Simulation summary

crystal; space group; system; theory; remark; E_surf [J/m2]
Nb4VIr5; #123; (101) face, 11.2 Å thick; r²SCAN; -; 2.88
Zr2PtGe; P21/m; (010) surface, 3.9 Å film; r2SCAN+SOC; -; 1.86
ScZrBi; P4/nmm; (001) surface, 7.9 Å film; GGA-PBEsol; -; 0.77
ZrIn2Ga; #139; (100) face, 6.1 Å thick; PET-OMAD-S (machine-learned potential); -; 1.28
PbAl2ZrO6; #164; (11-20) face, 6.9 Å thick; MACE-MPA-0 (machine-learned potential); -; 0.29
Fe3SnGe; #166; (10-11) face, 17.0 Å thick; MS-B86bl; doubtful: it includes the strain energy of another functional's geometry; 1.35
Re3Ru; #44; (100) face, 5.5 Å thick; GGA-PBEsol; -; 3.71
YHOSe; #11; (100) face, 10.3 Å thick; r2SCAN+D3(BJ); -; 0.67
KLiS; P4/nmm; (100) surface, 8.5 Å film; PET-OMAD-S (machine-learned potential); -; 0.46
InGaAs2; Pmc21; (010) surface, 7.2 Å film; r²SCAN; -; 0.55
SrRu2GeAs; #107; (100) face, 8.5 Å thick; PET-OMAD-S (machine-learned potential); -; 1.64
Cu2AlBS4; #82; (100) face, 7.6 Å thick; GGA-PBEsol; -; 1.22
Y5InTe4; I4/m; (001) surface, 9.1 Å film; GGA-PBEsol; -; 0.57
LaNiAgSi2; #129; (100) face, 8.3 Å thick; r2SCAN+rVV10; -; 1.67
NbCrN; #129; (110) face, 4.2 Å thick; mBEEF; doubtful: it includes the strain energy of another functional's geometry; 1.97
BaMg2Au; R3m; (11-20) surface, 9.6 Å film; r2SCAN+SOC; doubtful: it includes the strain energy of another functional's geometry; 0.63
PdCuIn4; #97; (100) face, 13.2 Å thick; PET-OMAD-S (machine-learned potential); -; 0.84
Sr2AgGe2; #12; (001) face, 9.8 Å thick; r²SCAN; -; 0.99
Ti2Si; #189; (10-10) face, 5.9 Å thick; MACE-MPA-0 (machine-learned potential); -; 2.08
Ta8W; I4/mmm; (100) surface, 14.7 Å film; HSE; doubtful: it includes the strain energy of another functional's geometry; 2.59
Pb2HgO2Cl2; #12; (010) face, 3.9 Å thick; r²SCAN; -; 0.28
ScAlGe; #129; (100) face, 7.7 Å thick; r²SCAN; -; 1.22
V2NbTa2C5; #139; (110) face, 6.5 Å thick; PET-OMat-S (machine-learned potential); -; 1.10
CsHgBiF6; #149; (11-20) face, 12.5 Å thick; LDA; doubtful: it includes the strain energy of another functional's geometry; 0.37